Calculated properties

rhombohedral Sc₄IrAu₂Zn [R-3m] | PET-OMAD-S (machine-learned potential) | V/N: 18.0 Å3/atom
orthorhombic PbZrO₃ [Amm2], +1.5% [001] uniaxial strain | r2SCAN | CBM effective mass: 0.37 m_0
tetragonal Ta₄C₅ [I4/m], cell parameters taken from Ta₄N₅ | r2SCAN | density of electronic states g(E) within roughly 0.2 eV on either side of the Fermi level: 0.337 states/eV per atom
trigonal InAlB₂P₄ [P3m1], (0001) biaxial strain, ε = -1.5% | r2SCAN | V/N: 16.6 Å3/atom
tetragonal MnNi₂Al₅ [I4/mmm] | MACE-MPA-0 (machine-learned potential) | Hill shear modulus: 59.20 GPa | Hill-averaged Young's modulus: 151.3 GPa | elastic stiffness coefficient c11: 194.7 GPa | elastic stiffness coefficient c12: 54.13 GPa | elastic stiffness coefficient c13: 93.69 GPa | elastic stiffness coefficient c33: 149.9 GPa
cubic LiMgCoPb [F-43m], cell parameters taken from LiMgPtPb | PBEsol | density of electronic states g(E) within roughly 0.2 eV on either side of the Fermi level: 0.797 states/eV per atom | mean magnitude of the group velocity on the Fermi surface: 3.799 10⁵ m/s | spin polarization near E_F: -37.34 % | Hill shear modulus: 29.59 GPa | Hill-averaged Young's modulus: 69.86 GPa | elastic stiffness coefficient c11: 60.01 GPa
RbLiSe [P4/nmm] | PBE0@PBE | computed lowest direct bandgap: 4.163 eV
CdZn4O5 [Immm] | BEEF-vdW (remark: doubtful) | hole conductivity effective mass (directional harmonic mean): 1.059 m_0
rhombohedral TaV₂MoO₆ [R3] | LDA (remark: doubtful: the cells may differ in a second way, such as a distortion that only some of them made, so their differences needn't come from the stated change) | net magnetic moment μ: 0.31 Bohr magnetons per atom
Sn3Ge4Si3 [Imm2] | r2SCAN | formation enthalpy: 0.10 eV atom⁻¹
monoclinic La₂CoRu₂Ni [C2/m], cell parameters taken from La₂IrRu₂Ni | PBEsol | density of electronic states g(E) within roughly 0.2 eV on either side of the Fermi level: 0.916 states/eV per atom | spin polarization near E_F: -17.14 % | highest spin magnetic moment among all atomic sites: 0.824 μB
orthorhombic HfZr₂PtAu₂Al₃ [Amm2], (001)-plane biaxial strain: -4.5%, cell clamped out of plane | PBEsol | computed band gap: 0.00 eV
rhombohedral CdMg₂S₂Se [R3m] | PET-OMAD-S (machine-learned potential) | V/N: 24.4 Å3/atom
Ta5Ag3 [C2/m], +1.6% biaxial strain in the (010) plane | TPSS | density of electronic states g(E) within roughly 0.2 eV on either side of the Fermi level: 0.858 states/eV per atom
trigonal MgZn₅Se₂Te₄ [P3m1] | HSE06 | computed band gap: 1.66 eV
CrCoF6 [R-3] | r2SCAN | a-axis length: 4.928 Å | cell parameter along the c axis: 13.23 Å | calculated density: 4.026 g/cm3 | ⟨d_NN⟩: 1.881 Å